First-principles data

Formula & System & Theory & Remark & Log10 of the reaction probability per collision from the gas (300 °C, if the layer doesn't block it) \\
\hline
the reaction CH3CH2OH* → CH2CH2OH* + H* on Ru(0001) precovered with 1.3 dmpd per nm² & 1.59 nm² cell, dmpd: 2,4-dimethylpentadienyl & harmonic transition-state theory on r2SCAN+rVV10//rev-vdW-DF2 & the same calculation in rev-vdW-DF2 missed its lab check on clean surfaces' barriers; any barrier to entering the layer is left out & -1.5 \\